Computed values

atomic C adsorbed on Ni-terminated δ-Ni2Si(100) (axes b < a < c) | RPBE//rev-vdW-DF2 (remark: the same calculation in rev-vdW-DF2 missed its lab check) | formation energy (against CH4(g) and H2(g)): 2.81 eV
non-crystalline In–Ga–Zn oxide with [In]:[Ga]:[Zn] = 5:1:3, O atom (of a hydroxyl; neighbours Zn at 2.03 Å (which has 3 O), In at 2.18 Å (5 O), In at 2.36 Å (6 O); H at 1.002 Å; 1.0 Å from the defect) at interstitial H (charge -1; as a hydroxyl; nearest metals Zn at 2.4 Å, In at 2.6 Å, Zn at 2.6 Å, In at 2.7 Å and Zn at 2.9 Å) | HSE06 ΔSCF on r2SCAN geometries (remark: a learned potential made the glass; it may ionize in a larger cell; metals trap two of the electrons, and in HSE06 such forms are almost never as stable as charge +1; includes a lasting rearrangement of the glass; without the cell's charged background, about 0.2 eV higher per unit of positive charge) | core-level O 1s binding-energy shift (relative to its element's mean in the defect-free film): 0.87 eV
tetragonal (P42/nmc) ZrO2 with Ge on 6.25% of the cation sites, the dopants occupying adjacent cation planes in turn, normal to the c axis of the polar phase, Zr30Ge2O64 cell at its equilibrium lattice parameters | HSE06 (remark: the same calculation in r2SCAN+rVV10 missed its lab check) | mean static permittivity (at fixed strain): 41.2 | lowest principal static permittivity (at fixed strain): 19.5 | middle principal static permittivity (at fixed strain): 48.9 | highest principal static permittivity (at fixed strain): 55.3
amorphous indium gallium oxide with an atomic In:Ga ratio of 1:1, In atom (bonded to 5 O; 2.07 Å from the defect) at an O vacancy (charge +2; the missing O was bonded to 1 In and 2 Ga; nearest metals Ga at 1.7 Å, Ga at 1.8 Å, In at 2.1 Å, Ga at 3.0 Å and Ga at 3.2 Å) | HSE06 on r2SCAN geometries (remark: such values missed their lab check, which had only other elements; a learned potential made the glass) | quadrupole coupling C_Q of ¹¹⁵In: -312 MHz
monolayer SnSe in the SnS structure, under -1% biaxial strain, relaxed from a polar initial structure | r2SCAN+rVV10 (remark: not checked against measurements) | 2D stress along the armchair axis (positive if tensile): -0.41 N/m | 2D stress along the zigzag axis (positive if tensile): -0.64 N/m
a-HfO2 slab with 6.7 surface OH per nm², reaction BuNH2 → C4H10N* + H* (by N-H scission; BuNH2 = butylamine), surface cell area 1.19 nm², p = 10 Pa | transition-state theory on rev-vdW-DF2//r2SCAN+rVV10 (remark: this method missed its lab check on sticking probabilities; a lower path may exist; one patch of a glass that a learned potential made; the product can fall back, so it assumes a further step that takes 1 s; with estimated vibrations) | log10 of the net rate per site in s⁻¹, ignoring competing reactions (150 °C): -12.1 | log10 of the net rate per site in s⁻¹, ignoring competing reactions (250 °C): -12.1 | log10 of the net rate per site in s⁻¹, ignoring competing reactions (350 °C): -12.5 | log10 of the net rate per site in s⁻¹, ignoring competing reactions (450 °C): -12.7
LaMg2Pd [Cmcm], r2SCAN structure, axes a < c < b | r2SCAN + Boltzmann transport with a constant mean free path (remark: not checked against measurements) | transverse orbital magnetoresistance Δρ/ρ (averaged over three axes, with field times mean free path at 100 T nm): 4.1 % | transverse orbital magnetoresistance Δρ/ρ (averaged over three axes, with field times mean free path at 1000 T nm): 94 % | longitudinal orbital magnetoresistance Δρ/ρ (averaged over three axes, with field times mean free path at 100 T nm): 2.3 % | longitudinal orbital magnetoresistance Δρ/ρ (averaged over three axes, with field times mean free path at 1000 T nm): 31 %
the gas-phase reaction [NbH5]2 → 2 NbH5 | a collision-limit estimate on PBE0-D3(BJ) (remark: not checked against measurements) | log10 of an upper bound on the high-pressure rate constant in s⁻¹ (200 °C): -13.6 | log10 of an upper bound on the high-pressure rate constant in s⁻¹ (300 °C): -7.9 | log10 of an upper bound on the high-pressure rate constant in s⁻¹ (400 °C): -4.0
gas-phase dissociation InH2(NEt2)⁺ → InH2⁺ + NEt2 | ωB97M-V//ωB97X-D3(BJ) (remark: not checked against measurements) | dissociation energy at 0 K: 2.19 eV
the aqueous equilibrium [Fe(H2O)6]³⁺ + C6H5O⁻ ⇌ [Fe(C6H5O)(H2O)5]²⁺ + H2O, ligand, in any protonation state: phenolate | r2SCAN-D4/SMD//B3LYP-D4 with no outer waters (remark: the same calculation in ωB97M-V/SMD missed its lab check; the method's mean absolute error on like measurements is 8.8 log units; a ligand is largely a radical, so the oxidation state is only formal) | log10 of the binding constant at 25 °C: 26.8
amorphous gallium zinc oxide with an atomic Ga:Zn ratio of 1:1, O atom (bonded to 2 Ga and 1 Zn; 3.56 Å from the defect) at interstitial H (charge -1; as H on metal; nearest metals Ga at 1.6 Å, Ga at 2.2 Å, Ga at 3.0 Å, Zn at 3.1 Å and Zn at 3.3 Å) | HSE06 on r2SCAN geometries (remark: such values missed their lab check; a learned potential made the glass; usually not the lowest form at this charge) | quadrupole coupling C_Q of ¹⁷O: 5.52 MHz
gas-phase reaction [B(OH)3]2 → 2 B(OH)3 | ωB97M(2)//PBE0-D3(BJ) (remark: not checked against measurements; the dimer is a loose pair) | dissociation enthalpy at 298 K: 39.5 kJ/mol
organosilicate glass (SiCOH) with two methyl groups to three Si (modelled as Si27C18O45H54), reaction Si-O + NH3 → Si-NH2 + H-O of one molecule with one Si-O bond, at one 1.61 Å bond picked as typical, with the attacked Si bonded to 4 O, and the leaving O to 2 Si at an angle of 145° to the bond | rev-vdW-DF2 on r2SCAN+rVV10 geometries (remark: barely checked against measurements; the glass is a bond-switching model; probably about 0.2 eV too low, to judge by coupled cluster on molecules) | transition-state energy (relative to the free gas and the empty glass): 1.50 eV | activation barrier (from the molecule's lowest state beside the bond): 1.81 eV
Nb–Pd pair (neutral atoms, isolated), for the lowest-energy unrestricted determinant found | scalar-relativistic ωB97M-V (remark: unlike r2SCAN's) | net number of unpaired spins (0.5 Å apart): 3 | net number of unpaired spins (0.6 Å apart): 3
CoSi [P213], free-standing 2.41 nm thick (100) film, 44 atomic layers, both faces Co/Si-terminated and cut 0.87 Å above the next Co/Si layer, 300 K, current along the more conductive in-plane <100> axis, by projection on atomic spheres | r²SCAN (remark: magnetic here, unlike the bulk, perhaps spuriously; functionals differ widely on its moments) | share of the ballistic conductance carried by surface states (over 75% of their weight within 5 Å of the surface): 55 %
InAs (F-43m) at 6.25% Cd occupancy of the In site (1.1×10²¹ Cd atoms per cm³), neutral dopants in a periodic supercell, lattice constants fixed at the undoped r2SCAN+rVV10 values, without SOC | r²SCAN (remark: the same calculation in HSE06 missed its lab check) | calculated change in the band gap (undoped host with as many holes in jellium): 0.021 eV | rise of the absorption edge (undoped host with as many holes in jellium): 0.573 eV | optical effective mass (undoped host with as many holes in jellium): 0.504 m_e | unscreened plasma energy (undoped host with as many holes in jellium): 1.74 eV
gas-phase reaction Si(CH3)3(N(CH3)2) + HOSiH2OSiH2OH → Si(CH3)3(OSiH2OSiH2OH) + HN(CH3)2, second reactant: a molecular model of a pair of neighbouring silanols; surface modeled: silica | ωB97X-D3(BJ) | Si-O distance (new bond in the first product): 1.66 Å | Si-O Mayer bond order (new bond in the first product): 1.02 | Hirshfeld charge on the Si at the reaction site in the first product: 0.45 e | H-N distance (new bond in the second product): 1.01 Å | H-N Mayer bond order (new bond in the second product): 0.98
amorphous In-Ga-Zn oxide (In:Ga:Zn = 4:2:3), O atom (bonded to 3 In and 1 Zn at 1.97 to 2.20 Å), defect-free, quenched sample 1 | HSE06 on r2SCAN geometries (remark: such values missed their lab check; a learned potential made the glass) | quadrupole coupling C_Q of ¹⁷O: -1.81 MHz
amorphous Si3N4 with 4.3 NH2 and 4.3 NH per nm², reaction N-H* + Hf(MeCp)2Me2 → N-Hf(MeCp)2Me* + CH4 (Hf(MeCp)2Me2 = dimethylbis(methylcyclopentadienyl)hafnium) at a full inhibitor layer of acetylacetone (enol) (bound by Hacac + NH2* → C5H7O2* + NH3; 3.4 per nm²), less one molecule per cell,, 1.16 nm² cell, gas at 10 Pa | transition-state theory on ωB97M-V//r2SCAN+rVV10 (remark: not checked against measurements; a spectator ligand has slipped on or left its metal; its edge-sharing tetrahedra may be unusually reactive; one patch of a glass that a learned potential made; the slab has a lower form; with estimated vibrations) | log10 of the reverse rate constant in s⁻¹ (250 °C): 5.2
(101) surface of α-cristobalite SiO2 with 4.9 Q³ silanols per nm², reaction O-H* + TiI4 → O-TiI3* + HI (first ligand exchange), 1.63 nm² supercell | r2SCAN+rVV10 (remark: this method missed its lab check on barriers) | activation barrier (from the adsorbed state): 0.72 eV | transition-state energy (relative to the separated reactants): 0.00 eV | reverse barrier (from the adsorbed products): 0.75 eV | overall barrier (largest rise from any state to a later one, desorption included): 0.72 eV
bare Mo(110), inhibitor layer of N,N-dimethylaniline (bound by PhNMe2 → C8H10N* + ½ H2), 1.54 nm² cell | r2SCAN+rVV10 (remark: this method missed its lab check on layers' densities and losses) | saturation coverage (until sites run out or further molecules gain over 2.0 eV less than the first): 2.0 molecules per nm²
m-ZrO2 (-111) slab in vacuum (P21/c, 6 cation layers), bare, doped with 1 Si for Zr per 44 Å² cell, dopants in the second cation layer | one-shot HSE06 on r2SCAN+rVV10 orbitals and geometries (remark: not checked against measurements; the k-mesh can miss a band edge) | ionisation energy (face near the dopants): 7.45 eV | ionisation energy (far face): 7.59 eV | electron affinity (face near the dopants): 2.35 eV | electron affinity (far face): 2.49 eV | calculated band gap (counting any surface states): 5.10 eV
B4-type AlN with 25% of its cation sites occupied by Y, columnar dopant ordering along the c axis, Al36Y12N48 cell at its equilibrium lattice parameters | PBEsol | longitudinal sound speed along c at open circuit: 8.62 km/s
P42/nmc tetragonal HfO2 containing 25% cerium on the metal sites, fully relaxed, single Hf24Ce8O64 SQS | LDA (remark: the tetragonal cell is distorted, and is tetragonal only on average) | shortest edge of the pseudocubic cell: 5.097 Å | middle edge of the pseudocubic cell: 5.104 Å | longest edge of the pseudocubic cell: 5.168 Å
germanium dangling bond back-bonded to three germanium atoms near the interface of GeO2 with Ge(001), 0.9 Å into the Ge from interface 1, total charge +1, reaction: Ge-H + H on an anion → bare Ge + H2 | HISS (remark: one path at one site in one model; a doubtful saddle; no saddle lies above both ends; not checked against measurements) | energy of the transition state relative to the neutral dangling bond alone, H2 in the gas and a hole at the valence edge of Ge: 0.31 eV
W(NtBu)2(NMe2)2 adsorbed on Si(100)-(2×1), with one OH and one H on each dimer, and every OH on the same side of the row, molecular adsorption, coverage 0.42 nm⁻² | rev-vdW-DF2//r2SCAN+rVV10 (remark: not checked against measurements) | adsorption energy (negative if bound): -0.84 eV
InGaZnO4 in a low-density amorphous state at 5.53 g/cm³, O atom (bonded to 3 In and 1 Zn; 3.05 Å from the defect) at interstitial H (charge +1; as a hydroxyl; nearest metals In at 2.6 Å, In at 2.7 Å, Zn at 2.8 Å, Zn at 3.0 Å and In at 3.1 Å) | HSE06 on r2SCAN geometries (remark: such values missed their lab check; a learned potential made the glass) | quadrupole coupling C_Q of ¹⁷O: -2.22 MHz
a single Cu adatom on bare α-Al2O3(0001) | rev-vdW-DF2 (remark: the same calculation in r2SCAN+rVV10 missed its lab check on metal adatoms) | adsorption energy from the free atom (negative if bound): -1.067 eV
rock-salt HfN [Fm-3m] | r²SCAN (remark: not checked against measurements) | ballistic conductance per area (across the (001) plane): 1.07 ×10¹⁵ S/m² | ballistic conductance per area (across the (110) plane): 1.16 ×10¹⁵ S/m² | ballistic conductance per area (across the (111) plane): 1.19 ×10¹⁵ S/m² | ballistic conductance per area (mean over all planes): 1.14 ×10¹⁵ S/m²
gaseous Sc(SiH3)Cl2 | PBE0-D3(BJ) | dipole moment: 0.67 D | HOMO energy: -7.23 eV | calculated HOMO-LUMO gap: 4.11 eV | zero-point energy: 67.0 kJ/mol | standard entropy at 298 K: 384 J/(mol K) | harmonic wavenumber of the strongest infrared band: 836 cm-1
O at a Σ = 5 (001) twist boundary in fcc Cu, areal solute density 1/0.64 nm⁻² | RPBE (remark: only its sign in r2SCAN was checked against measurements) | Rice-Wang change in the work of separation per solute atom (negative if embrittling) (solute at its most stable site on either fracture surface): -1.37 eV
reaction GeH2(NH2)2(g) + e⁻ → GeH(NH2)2⁺(g) + H⁻(g) + e⁻ | r2SCAN-D4//ωB97X-D3(BJ) (remark: not checked against measurements) | thermochemical threshold energy at 0 K: 8.97 eV